{"formula": "TaMn2Ga", "sg": "P4/mmm", "xc": "PBEsol+SOC", "magnetic moment [μB/atom]": 0.6}
{"formula": "rhombohedral NbTaBa3O8", "sg": "R3m, No. 160", "xc": "r2SCAN", "remark": "doubtful: two programs disagree under PBEsol", "birefringence (extraordinary less ordinary index)": 0.031}